Simulation summary

Si diffusion along the bcc Mo Σ3[1-10](112) STGB; RPBE (remark: the same calculation in r2SCAN missed its lab check); energy of substitutional Si relative to the lowest-energy Si configuration there 0.00 eV; relative stability of the Si_Mo–V_Mo pair (energy above the most stable Si state there) 2.29 eV; energy penalty for Si as an interstitial or interstitialcy relative to its most stable state there 3.34 eV